Calculated properties

According to DFT (r2SCAN), Mg4Ni5Sn6 in R3m, rhombohedral has a unscreened plasma energy of free electrons of 5.93 eV, a least unscreened plasma energy over polarisations of 5.32 eV, a lowest plasmon of 14.42 eV, a plasmonic quality −ε1/ε2 at 633 nm of 0.25, a sunlight absorbed by an opaque piece of 34 % and a daylight through a 10 nm film of 33 %.
At the DFT (r2SCAN) level, ScZr4Ru in C2/m, monoclinic shows a unscreened plasma energy of free electrons of 3.04 eV, a least unscreened plasma energy over polarisations of 2.96 eV, a lowest plasmon of 15.91 eV, a sunlight absorbed by an opaque piece of 41 %, a daylight through a 10 nm film of 19 % and a width of hyperbolic range of 0.00 eV.
According to DFT (r2SCAN), LaPtZn in Pnma, orthorhombic has a unscreened plasma energy of free electrons of 3.65 eV, a least unscreened plasma energy over polarisations of 2.50 eV, a lowest plasmon of 12.86 eV, a plasmonic quality −ε1/ε2 at 633 nm of 0.19, a sunlight absorbed by an opaque piece of 41 % and a daylight through a 10 nm film of 33 %.
According to DFT (r2SCAN), Hf2ZrSb in Cmcm, orthorhombic has a unscreened plasma energy of free electrons of 3.06 eV, a least unscreened plasma energy over polarisations of 1.61 eV, a lowest plasmon of 17.31 eV, a plasmonic quality −ε1/ε2 at 633 nm of 0.06, a sunlight absorbed by an opaque piece of 45 % and a daylight through a 10 nm film of 23 %.
According to DFT (r2SCAN), Y2W2Ge2C in C2/m, monoclinic has a unscreened plasma energy of free electrons of 3.02 eV, a least unscreened plasma energy over polarisations of 2.81 eV, a lowest plasmon of 18.04 eV, a sunlight absorbed by an opaque piece of 51 %, a daylight through a 10 nm film of 27 % and a width of hyperbolic range of 0.00 eV.
At the DFT (r2SCAN) level, LaAgAu in Pmma shows a unscreened plasma energy of free electrons of 4.23 eV, a least unscreened plasma energy over polarisations of 3.77 eV, a lowest plasmon of 11.04 eV, a plasmonic quality −ε1/ε2 at 633 nm of 0.91, a sunlight absorbed by an opaque piece of 35 % and a daylight through a 10 nm film of 43 %.
At the DFT (r2SCAN) level, Y2Ni4PdAs3 in P-4m2, tetragonal shows a unscreened plasma energy of free electrons of 3.44 eV, a least unscreened plasma energy over polarisations of 2.13 eV, a lowest plasmon of 16.53 eV, a sunlight absorbed by an opaque piece of 45 %, a daylight through a 10 nm film of 31 % and a width of hyperbolic range of 0.00 eV.
At the r2SCAN+rVV10 level, AuSb5 in C2/m, monoclinic shows a unscreened plasma energy of free electrons of 7.65 eV, a least unscreened plasma energy over polarisations of 6.77 eV, a lowest plasmon of 15.53 eV, a plasmonic quality −ε1/ε2 at 633 nm of 1.9, a sunlight absorbed by an opaque piece of 13 % and a daylight through a 10 nm film of 16 %.